DFT results

| formula | symmetry | system | theory | remark | result |
|---|---|---|---|---|---|
| polar o-phase (Pca21) Hf0.5Zr0.5O2 (101) film with 8 layers of metal ions and vacuum on both sides | - | polar axis: c, ordering: alternate Hf/Zr planes, surface substitution: O → 2 F, count on each face: 2 per 37 Å² cell | r2SCAN on r2SCAN+rVV10 geometries | not checked against measurements; includes the effect of the field from its faces' net charge; the bare film is only metastable; it may have no barrier to the lower form; only metastable | E_sub per substitution of 2 F for one O on the pristine slab, using HF and producing H2O (negative when energetically favoured) -2.672 eV |
| OH-terminated α-cristobalite SiO2(101) with 4.9 single Si-OH groups per nm² | - | band of the Si-O stretch of OH bonded to Hf and Si (one mode per cell) at the reacting site after the step Hf-O-H* + ZnEt2 → Hf-O-ZnEt* + C2H6 (earlier: HfCl4 binds at O-H and loses Cl as HCl, then H2O replaces the grafted group's Cl with OH, releasing HCl (three times)), 1.6 nm² surface cell | DFT (PBEsol) | not checked against measurements; another conformer than in r2SCAN+rVV10; the product may have lower forms | I_IR per cell (E ⊥ surface) 32 km/mol |
| RuTi | Pm-3m | vacancy-mediated silver diffusion, at a Ru lattice site with a paired Ru vacancy, rich limits bounded by the pure elements or by spontaneously forming vacancies, no competing compounds included | optB86b-vdW on r2SCAN geometries | the same calculation in r2SCAN missed its lab check; an upper bound; diffusion in real samples may be far faster | Ru-rich activation energy for diffusion via equilibrium vacancies 6.39 eV; Ti-rich activation energy for diffusion via equilibrium vacancies 4.86 eV |
| reaction Al(Me-amd)* → Al* + Me-amd* on Co(0001) | - | Me-amd: N,N'-dimethylacetamidinate | rev-vdW-DF2 | this method missed its lab check | intrinsic activation energy of the surface step, from the adsorbed reactant 1.02 eV |
| pristine (-111) facet of m-ZrO2 | - | C atom (bonded to 3 H and Al; one of 2 alike) of intact adsorbed AlMe2(OiPr), adsorbate coverage of 0.75 per nm² | PBEsol ΔSCF on r2SCAN+rVV10 geometries | not checked against measurements | ΔBE(C 1s) vs. C bonded to 3 H and Al in AlMe2(OiPr)(g) -1.04 eV |
| YAG (Al5O12Y3) | - | argon in an interstitial position (Ar_i), optimal growth conditions for doping, Ar at 0 eV on a chemical-potential scale where the pure element is 0 | r2SCAN with HSE06 band edges | a lower state may be missing; the guest may have taken a host atom's site; not checked against measurements | defect formation energy ΔH_D,q (q = +2, E_F = E_V) 3.11 eV |
| θ-Al2O3 | - | hydrogen in an interstitial position (H_i), total spin moment of 0 μB in the +1 charge state and 1 μB in the 0 charge state | DD-r2SCAN | one charge is never the lowest (negative U); such values missed their lab check | E(q = +1, R_eq of q = 0) − E(q = +1, R_eq of q = +1) 4.59 eV; S (q = +1, from the q = 0 geometry) 32; effective phonon frequency ħΩ for charge state +1 in the +1/0 configuration coordinate diagram 149 meV; effective phonon frequency ħΩ for charge state 0 in the +1/0 configuration coordinate diagram 77 meV; emission FWHM at 0 K for hole capture in charge state 0 1.23 eV |
| polar orthorhombic (Pca21) HfO2 with La on 6.25% of the cation sites and compensating vacancies on 1.56% of the O sites | - | (001) film at +3% biaxial strain, one quasi-random Hf30La2O63 cell, lowest unconstrained path found for polarization reversal in 32 formula units | r2SCAN+rVV10 | not checked against measurements | switching barrier E_b 46.7 meV per formula unit |
| gaseous CuCp(NCMe) | - | name: (acetonitrile)(cyclopentadienyl)copper | B2GP-PLYP-D3(BJ)//ωB97X-D3(BJ) | not checked against measurements; the ion may have a lower form | AEA with rearrangement upon electron attachment 0.05 eV |
| B2Nb | P6/mmm | neutral vacant niobium site (Va_Nb), referenced to elemental Nb | r2SCAN+rVV10 on rescaled r2SCAN geometries | not checked against measurements; the real crystal is probably full of vacancies, unlike this ideal one | energy of formation 1.49 eV |
| gaseous Pt(MeCp)HMe2 | - | name: hydridodimethyl(methylcyclopentadienyl)platinum | ωB97M-V without VV10//ωB97X-D3(BJ) | - | electric dipole moment 2.05 D |
| amorphous In-Ga-Zn-O (In:Ga:Zn = 1:3:6) | - | O atom (bonded to 1 Ga and 2 Zn; 2.73 Å from the defect) at interstitial H (charge -1; as H on metal; nearest metals Zn at 1.7 Å, Ga at 1.9 Å, Zn at 2.1 Å, Ga at 2.4 Å and Zn at 2.9 Å) | DFT (r2SCAN) | not checked against measurements; a learned potential made the glass; usually not the lowest form at this charge; without the cell's charged background, about 0.2 eV higher per unit of positive charge; with the core hole its sign may differ | initial-state oxygen 1s core-electron binding energy minus its mean value in the film without defects -0.47 eV; initial-state contribution to the O 1s binding energy shift, referenced to the same atom with no defect present 0.07 eV |